DFT results

When orthorhombic CoNiPt (Ama2, orthorhombic) is calculated with r2SCAN meta-GGA, the net magnetic moment μ is 1.06 Bohr magnetons per atom. We ran HSE06, on the structure from r2SCAN+rVV10, of the electrons alone, at long wavelengths on RbLi2ErBr4Cl2 (C2) and found that its HSE06 birefringence is 0.103 and its refractive index n (HSE06) is 1.626. When monoclinic Pd3SnO8 (P21/c, monoclinic) (temperature: 900, bands: hse06, carriers: electrons, doping: 19) is calculated with r2SCAN's bands fitted to HSE06's (with spin-orbit coupling), the energy gap Eg of the band structure used, at the HSE06+SOC level is 1.36 eV. When orthorhombic Zn5O4F2 (Amm2, orthorhombic) is calculated with r2SCAN meta-GGA, the formation energy per atom is -1.76 eV per atom. When tetragonal LaMnTe4 (P4/nmm, tetragonal) is calculated with r2SCAN+rVV10, the maximum local magnetic moment is 4.22 Bohr magnetons, the μ0M is 0.00 T, the modulus of the electron spin polarization P(EF) is 0.00 % and the energy by which FM order is favored over the best competing order is -357.8 meV per magnetic atom. We ran r2SCAN meta-GGA on trigonal Li5Al4 (P-3m1, trigonal) and found that its V/N is 16.0 Å³/atom. We ran r2SCAN meta-GGA on hexagonal Sc3AlB8 (P6/mmm, hexagonal) and found that its formation energy per atom is -0.70 eV per atom. We ran Boltzmann equation in r2SCAN, with O's mass set to 24 on CaO (P63/mmc) (temperature: 300, grain: 20, mass of: O, mass: 24.0) and found that its wave-like tunneling fraction of the lattice thermal conductivity at 300 K from the Boltzmann transport equation in r2SCAN with the mass of one element altered is 0.39 %, its four-phonon contribution to the total scattering rate of heat-carrying phonons at 300 K with one element's mass modified (BTE, r2SCAN) is 8.3 %, its mean free path Λ50 at which the normalized cumulative κ_lat reaches 0.5 (r²SCAN BTE, one element's mass modified, T = 300 K) is 64.4 nm, its r2SCAN phonon thermal conductivity in the a direction at 300 K from Boltzmann transport theory with one element's mass artificially altered is 34.08 W/m·K, its b-axis lattice thermal conductivity at 300 K (BTE, r2SCAN) with the atomic mass of one element changed is 34.08 W/m·K and its c-axis lattice thermal conductivity at 300 K from the Boltzmann transport equation in r2SCAN with the atomic mass of one element altered is 66.77 W/m·K.